First-principles data

We ran r2SCAN on Ti₂WOs [Fm-3m] and found that its formation energy is -0.32 eV per atom.
When LiScTi₂O₆ [R3] is calculated with r2SCAN, the formation energy is -3.30 eV per atom.